{"compound": "Ba4SrO5", "space_group": "I4/m", "method": "SCAN+rVV10", "reciprocal of the direction-averaged inverse hole effective mass [m_0]": 0.976}
{"compound": "H4MnBi3NS6", "space_group": "R3", "method": "DFT-r2SCAN", "conduction-band effective mass [m_0]": 0.41}
{"compound": "Ge2Bi2Te5", "space_group": "P1", "system": "P1 order with 56% unlike pairs", "method": "DFT (LDA)", "computed Eg [eV]": 0.27}
{"compound": "ZrTiCo2", "space_group": "Fm-3m, No. 225", "method": "MS2", "magnetic moment [Bohr magnetons per atom]": 0.49}